With GGA-PBEsol, we obtain for SnPt₅ (C2/m, No. 12) a lowest optical phonon at the zone centre (negative if imaginary) of 74.55 cm⁻¹.
Calculations on Mo₅Sc (Cmmm, No. 65) with MACE-MPA-0 (machine-learned potential) yield a lowest optical phonon at the zone centre (negative if imaginary) of 154.8 cm⁻¹.
Calculations on Ag5Cu4 (Fmmm) with GGA-PBEsol yield a lowest optical phonon at the zone centre (negative if imaginary) of 49.81 cm⁻¹.
With GGA-PBEsol, we obtain for AlGa₄N₂As₃ (R3m, No. 160) a lowest optical phonon at the zone centre (negative if imaginary) of 44.05 cm⁻¹.
Calculations on TiCo8 (I4/mmm) with MEAM (force field) yield a lowest optical phonon at the zone centre (negative if imaginary) of 138.9 cm⁻¹.
With MACE-MPA-0+D3(BJ) (machine-learned potential), we obtain for SnIn₂O₅ (Cmcm, No. 63) a lowest optical phonon at the zone centre (negative if imaginary) of 69.78 cm⁻¹.
Calculations on NiRhTi₂Sb₂ (R3m, No. 160) with PET-OMat-S (machine-learned potential) yield a lowest optical phonon at the zone centre (negative if imaginary) of 89.73 cm⁻¹.
With GGA-PBEsol, we obtain for Al₃PtFe₂ (P4/mmm, No. 123) a lowest optical phonon at the zone centre (negative if imaginary) of 109.8 cm⁻¹.
With GGA-PBEsol, we obtain for CsIF (I4/mmm, No. 139) a lowest optical phonon at the zone centre (negative if imaginary) of 31.64 cm⁻¹.
With GGA-PBEsol, we obtain for Rb₂TeAt₆ (I4/m, No. 87) a lowest optical phonon at the zone centre (negative if imaginary) of 20.09 cm⁻¹.
Calculations on ZnAgHf (P-62m, No. 189) with GGA-PBEsol yield a lowest optical phonon at the zone centre (negative if imaginary) of 60.73 cm⁻¹.
With GGA-PBEsol, we obtain for MnMoNbTa (P4mm, No. 99) a lowest optical phonon at the zone centre (negative if imaginary) of 105.3 cm⁻¹.
With MACE-MPA-0 (machine-learned potential), we obtain for Pt₂FeW (P4/mmm, No. 123) a lowest optical phonon at the zone centre (negative if imaginary) of 86.90 cm⁻¹.
Calculations on PoBiBr (P3m1, No. 156) with PET-MAD-S 1.6+D3(BJ) (machine-learned potential) yield a lowest optical phonon at the zone centre (negative if imaginary) of 63.41 cm⁻¹.
Calculations on Rh₄TiHf₅ (P4/mmm, No. 123) with PET-OMat-S (machine-learned potential) yield a lowest optical phonon at the zone centre (negative if imaginary) of 40.61 cm⁻¹.
Calculations on Nb2RhAu2 (Immm) with SevenNet-l3i5 (machine-learned potential) yield a lowest optical phonon at the zone centre (negative if imaginary) of 38.96 cm⁻¹.